First-principles data

Br$_{6}$Cu$_{2}$RbRh (space group No. 162) | r²SCAN+rVV10 | frequency of the lowest-lying optical mode: -42 cm⁻¹ | maximum phonon frequency ω$_{max}$ at Γ (with NAC): 235 cm⁻¹
Ca$_{3}$Zn$_{2}$ (space group No. 127) | r²SCAN, from the optical spectrum | intraband plasma energy ħω_p: 3.98 eV
BLi$_{4}$N$_{5}$ (space group No. 12) | r2SCAN | density: 1.69 g/cm^3 | energy relative to competing phases: 57 meV/atom | E$_{coh}$: 4.25 eV per atom
Al$_{2}$TaZn (space group No. 139) | r2SCAN | average volume per atom: 16 A^3/atom
Al$_{2}$LiNi (space group No. 194) | r2SCAN | density: 3.61 g/cm^3 | energy relative to competing phases: 128 meV/atom | E$_{coh}$: 3.71 eV per atom | Fermi-level density of states: 0.26 per eV per atom
PbI$_{2}$ (lead iodide) (space group No. 137) | rev-vdW-DF2 | ΔH$_{f}$: -0.5 eV per atom [measured: PbI2 (trigonal, P-3m1): formation enthalpy -175.5 kJ/mol (298 K)]
Te$_{3}$Tl$_{4}$ (space group No. 220) | a learned potential, quasi-harmonic to first order, on a structure that the potential relaxed and DFT didn't | average linear thermal expansion coefficient at 300 K (machine-learning potential): 32.9 ×10⁻⁶ K⁻¹ | Grüneisen γ (300 K, ML potential): 2.76 | thermal pressure coefficient at 300 K from a machine-learning potential: 3.67 MPa/K | α$_{a}$(300 K) from a machine-learned interatomic potential: 32.9 ×10⁻⁶ K⁻¹ | b-axis CTE at 300 K (ML potential): 32.9 ×10⁻⁶ K⁻¹ | linear thermal expansion coefficient α$_{c}$ at 300 K calculated with a machine learning interatomic potential: 32.9 ×10⁻⁶ K⁻¹
K$_{2}$PtH$_{6}$ (potassium hexahydridoplatinate) (space group No. 225) | r2SCAN | density: 3.47 g/cm^3 | energy relative to competing phases: -102 meV/atom | E$_{coh}$: 2.86 eV per atom